Calculated properties

At the r2SCAN+rVV10 level, SrBr₂·H₂O [Pnma] shows a volume of 18 Å³ per atom.

At the r²SCAN level, Nd₂PdAu₂ [C2/m] shows a volume of 24 Å³ per atom.